Within DFT (LDA), ordered CdS₀.₂Se₀.₂Te₀.₆ in R3m ((0001) biaxial strain, ε_∥ = +4.5%, ε_⊥ = 0) (remark: doubtful: the gap is so narrow that the bands may be crossed or inverted) is found to have a computed band gap of 0.06 eV.